formula	system	method	local spin population from Voronoi analysis [electrons]
monoclinic hafnium dioxide	Zr_{Hf}-La_{Hf} pair, charge 0, spin 1/2, about C1 symmetry, nucleus: Hf with 7 O at 2.03 to 2.22 Å, 3.12 Å from the atom with the most spin	r²SCAN on HSE06 geometries	-0.004